DFT results

compound, symmetry, functional, density of states within about 0.4 eV of the Fermi level [states/eV per atom]
MoReS3Te, No. 6, r2SCAN+SOC, 0.408